DFT results

[PET-OMat-S (machine-learned potential)] LaTe2S, neutral La vacancy in a sheet, 32-atom cell, from the pure elements: E_form = 5.87 eV
[DFT-r2SCAN] Au2Cs4AsP [Amm2]: orientationally averaged effective hole mass (harmonic average) = 0.896 m_0, Hill shear modulus = 6.08 GPa, Young's modulus E in the Hill approximation = 16.45 GPa, enthalpy of mixing ΔH_mix from the Cmcm end members Cs2AuAs and Cs2AuP = -0.299 meV/atom, ν (Hill average) = 0.352, longitudinal sound velocity vl (polycrystalline) = 2.123 km s⁻¹
[sX-LDA] SnKH(100) slab [Ama2], 14.0 Å film: calculated minimum direct band gap = 0.393 eV
[AM05] Ruddlesden–Popper Sn2Ba3O7, substitutional iron impurity at the tin site, 1 in 4 (remark: doubtful: it includes the strain energy of another functional's geometry): substitution energy = 1.42 eV
[rMS-RPBEl] A15 IrCr3, substitutional indium impurity at the iridium site, 1 in 8: substitution energy = 2.00 eV
[DFT-r2SCAN] D03 GaFe3, substitutional mercury impurity at the gallium site, 12.5% Hg: total magnetization of the cell = 62.3 μ_B, maximum site-projected spin moment = 2.770 μ_B
[PBEsol+D3(BJ)] KN3(10-10) slab [R-3m], 10.7 Å film: electron affinity χ = 1.86 eV
[DFT-r2SCAN] V2Sn3Se10 [C2/m] (remark: doubtful: it includes the strain energy of another functional's geometry): formation energy from the elements = -0.52 eV per atom
[DFT-PBEsol] WZrN2 [P-6m2], substitutional hafnium impurity at the zirconium site, 1 in 8 (remark: doubtful): DOS near EF (about ±0.4 eV) = 0.378 states/eV per atom
[DFT-r2SCAN] Sn2Zn2Sr3 [C2/m]: DOS near EF (about ±0.4 eV) = 0.435 states/eV per atom
[GW (G₀W₀@r²SCAN)] ordered Ge0.5Si2.5N4 [I-4], neutral nitrogen self-interstitial, 28-atom cell: calculated largest spacing between adjacent energy levels near the Fermi level = 2.110 eV, calculated energy gap between occupied and unoccupied states = 2.110 eV
[DFT-PBEsol] Na3Sr3Sb2Bi [P-62m], (10-10) surface, 21.3 Å film: electron affinity χ = 2.40 eV
[DFT-PBEsol] U3CeB3C5 [Pmm2]: formation energy from the elements = -0.35 eV per atom
[DFT-PBEsol] Ag5Pd6Mg [Cmmm]: B0 = 148 GPa
[DFT-r2SCAN] InAs [P4_2/mnm], neutral indium self-interstitial, 32-atom cell, In-rich (remark: doubtful): E_form = 1.59 eV
[WC] Ni2Nb(001) slab [I4/mmm], 7.8 Å film (remark: doubtful: it includes the strain energy of another functional's geometry): surface formation energy = 2.67 J/m²
[RPA@r²SCAN] scheelite-type ZrGeO4: formation energy from the elements = -2.82 eV per atom
[SevenNet-0+D3(BJ) (machine-learned potential)] SrMgBiI [R-3m]: Hill shear modulus = 7.63 GPa, Young's modulus E in the Hill approximation = 19.87 GPa, second-order elastic constant C11 = 35.09 GPa, second-order elastic constant C12 = 18.72 GPa, second-order elastic constant C13 = 9.09 GPa, second-order elastic constant C33 = 18.96 GPa
[HISS] CoC4N2H4Cl2 [Cmmm], two-dimensional crystal, 3 layers: maximum site-projected spin moment = 2.691 μ_B
[mBEEF] ordered MgS0.2Te0.8(100) slab [I-4m2], 6.7 Å film (remark: doubtful: the cells may differ in a second way, such as a distortion that only some of them made, so their differences needn't come from the stated change): electron affinity χ = 3.15 eV
[DFT-r2SCAN] Sr3Ti2AlO9 [P-3m1], neutral Ti vacancy, 45-atom cell: DOS near EF (about ±0.4 eV) = 0.648 states/eV per atom
[DFT-r2SCAN] ordered Zr0.2Ti0.8Fe(110) slab [P4/mmm], 8.4 Å film: calculated energy band gap = 0.00 eV
[DFT-HSE06] SnCd2S2Se(11-20) slab [P3m1], 7.9 Å film: calculated minimum direct band gap = 1.335 eV
[DFT-r2SCAN] RhMnHf2 [P4/mmm], substitutional chromium impurity at the manganese site, 1 in 8: lattice parameter along the a axis = 3.201 Å, lattice constant c = 6.387 Å, ⟨dNN⟩ (dopant site, 8-fold coordination) = 2.763 Å, ΔV/V (per-atom volumes) = 0.623 %